First-principles data

Q: What does DFT (r2SCAN) give for an O atom (bonded to 3 Ga at 1.86 to 1.90 Å) in Ga-Zn-O in the amorphous phase (Ga:Zn at. ratio 2:1) (undefected host, quenched structure no. 7) (remark: such values missed their lab check; a learned potential made the glass)?
A: The ¹⁷O NMR quadrupolar coupling parameter C_Q is 5.66 MHz and the η (EFG) is 0.15.

Task: estimate the PBEsol ΔSCF on HSE06+D3(BJ) geometries result for an O atom (bonded to 2 Al at 1.71 to 1.75 Å with an angle of 132°; 0.0 Å from the defect's centre; 1.3 Å into the amorphous Al2O3 from the interface) at an O dangling bond (backed by two Al) (charge -1; 1.3 Å into the amorphous Al2O3 from the interface) in a stack of amorphous Al2O3/monolayer WSe2 stack (remark: atoms' shifts narrowly missed their lab check; one small model of the interface).
Answer: ΔBE (O 1s, same atom, with defect minus without) -3.47 eV, initial-state contribution to the O 1s core-level shift relative to the same atom without the defect -2.84 eV and contribution of final-state screening to the oxygen 1s XPS shift compared with the same atom without the defect -0.63 eV

Task: estimate the r2SCAN+rVV10 result for an MFM capacitor at V = 0 (film: Pca21 HfO2 (001), both electrodes: Rh (110)) (film: 8 cation layers, single domain, electrodes: FCC Rh strained to film, interfaces: abrupt, polarization reference: cubic fluorite) (remark: not checked against measurements).
Answer: minimum in-plane principal strain applied to the electrode to match the film (positive for tension) -2.7 % and max. principal electrode strain for lattice matching to the film (tensile > 0) -1.0 %

Task: estimate the r2SCAN ΔSCF result for an O atom (neighbours Ga at 1.89 Å (which has 4 O), Ga at 1.93 Å (4 O), In at 2.30 Å (6 O), In at 2.32 Å (5 O)) in In-Ga-O in the amorphous phase (In:Ga at. ratio 3:1) (undefected host, quenched structure no. 6) (remark: not checked against measurements; a learned potential made the glass).
Answer: O 1s core-level shift (CLS) from the mean O binding energy in the pristine film 1.00 eV

Task: estimate the r2SCAN with HSE06 band edges result for C_Al in InAlP2 [P-4m2, tetragonal] (remark: this method missed its lab check).
Answer: (0/+) defect level above the top of the valence band 1.25 eV, (0/+) defect level below the bottom of the conduction band 1.02 eV, (-/0) defect level above the top of the valence band 1.54 eV and (-/0) defect level below the bottom of the conduction band 0.73 eV

Q: What does binary-encounter-Bethe (BEB) theory on G0W0 levels//ωB97X-D3(BJ) give for gaseous MgH (name: magnesium monohydride) (remark: not checked against measurements)?
A: The energy of the electron-impact ionisation cross-section maximum is 37 eV.

Q: What does RPBE on r2SCAN+rVV10 geometries give for a hexagonal wurtzite AlN(0001) slab between the Ti-terminated (111) surfaces of two TiN electrodes shorted together (8 cation planes thick, rock-salt TiN strained to fit the film, abrupt single-domain model, with 1/3 N removed for each outermost cation at its top interface, at the top electrode) (remark: the same calculation in r2SCAN+rVV10 missed its lab check; sensitive to spin; includes any change in the interface's bonding)?
A: The switching-induced shift of the electron injection barrier (P away from minus toward the electrode) is -0.65 eV.

Task: estimate the HSE06 ΔSCF result for an Al atom (bonded to 1 H at 1.64 Å and 3 O at 1.74 to 1.78 Å; bonded to the added H; 0.2 Å into the amorphous Al2O3 from the interface) at an O vacancy with added H (charge -1; 0.3 Å into the amorphous HfO2 from the interface) in a stack of amorphous HfO2 on amorphous Al2O3 (remark: atoms' shifts narrowly missed their lab check; one small model of the interface; includes a wider rearrangement of the stack; the frozen core made Al's shifts 12% off in test molecules).
Answer: ΔBE (Al 2p, same atom, with defect minus without) 0.06 eV

Q: What does rev-vdW-DF2 give for the band of the symmetric C-H stretch of CH3 bonded to C (one mode per cell) at the reacting site after the step ZnEt2 → ZnEt* + Et* on clean Mo(110) surface (A_cell = 1.1 nm²) (remark: such values missed their lab check in r2SCAN+rVV10; the product may have lower forms)?
A: The harmonic frequency is 2892 1/cm.

Q: What does r2SCAN+rVV10 give for ZrCl4 adsorbed on bare tetragonal SrTiO3(001), SrO-ended (coverage 0.83 per nm², intact) (remark: the real surface's reconstruction is left out; a bond of the surface opens)?
A: The E_def(surface) is 1.61 eV, the adsorbate strain energy (distortion/interaction analysis) is 2.54 eV, the interaction energy (E_int) of the distorted fragments, adsorbate and surface is -8.74 eV, the change in nonlocal dispersion energy on adsorption is -0.41 eV, the ΔE_ZPE on adsorption is 0.03 eV and the highest harmonic ν̃ of the adsorbate is 768 1/cm.

Task: estimate the DFT-PBEsol result for the band of the bend of CH bonded to two C (the 3rd highest in wavenumber of 9 such; 2 modes per cell) at the reacting site after the step Si-H* + SiPh(OMe)3 → Si-SiPh(OMe)2* + MeOH on (2×1)-reconstructed Si(100) surface with each dimer atom capped by a single H (A_cell = 1.2 nm²) (remark: not checked against measurements; the product may have lower forms).
Answer: out-of-plane IR intensity per cell 0.2 km/mol

Q: What does r2SCAN+rVV10 give for RuCp2 adsorbed on GaN(10-10), with one NH2 on each top Ga and one H on each top N (coverage 1.01 per nm², intact) (remark: not checked against measurements)?
A: The adsorption energy, defined as E(adsorbate/surface) − E(surface) − E(free adsorbate) is -0.64 eV.

Q: What does HSE06-D3(BJ)//r2SCAN+rVV10 give for the ligand transfer F* + Al(CH3)3 → CH3* + AlF(CH3)2, which hands CH3 to the added Zn atom (originally bonded to 5 F) on ZnF2(110) with an extra ZnF2 formula unit (A = 1.65 nm² per surface cell) (remark: r2SCAN+rVV10 missed its lab check on barriers; a surface atom is also pulled from its site; no saddle was found; the barrier from the intact adsorbed state is unknown)?
A: The effective activation energy E_a,eff (largest uphill climb from any state to a later one, desorption included) is 1.99 eV.

Task: estimate the rev-vdW-DF2 result for AlCl adsorbed on the Rh(111) surface with 9.9 preadsorbed AlCl per nm² (lateral cell area: 1.01 nm²) (remark: the layer rearranges into a higher form than its reference, and a lower one may exist).
Answer: smallest bond length between Al of the adsorbate and Rh of the surface 2.40 Å and d(Al–Cl) in the adsorbate 2.13 Å

Q: What does ωB97M-V/SMD//B3LYP-D4 with no outer waters give for aqueous [Ti(C10H14N2O8)(H2O)2]²⁺ (dodecahedral, singlet, ligand bound by 2 amine N and 4 carboxyl O, protonated at carboxyl O ×2; ligand, in any protonation state: ethylenediaminetetraacetate)?
A: The HOMO level is -10.872 eV, the lowest unoccupied molecular orbital (LUMO) energy (state may be diffuse) is -1.374 eV, the ΔE_solv (continuum model) is -899.3 kJ/mol and the dipole moment relative to the centre of mass is 21.91 D.

Q: What does DFT (r2SCAN) give for the (P_In–P_In) defect complex in InP (charge 0, C1 symmetry, local vibrational mode: the 15th highest of 15 found about its light atoms, in a phonon gap) (remark: further local modes may be missing)?
A: The share of the mode's kinetic energy on the defect's P with the longer distance to its nearest P is 0.25, the fraction of the mode's kinetic energy on one P atom 2.29 Å from the defect P atom is 0.14, the fraction of the mode's kinetic energy on one P atom 2.28 Å from the defect P atom is 0.09, the fraction of the mode's kinetic energy on a nearby In atom is 0.07 and the angle of the motion from a ⟨110⟩ direction for the defect's P with the longer distance to its nearest P is 19 deg.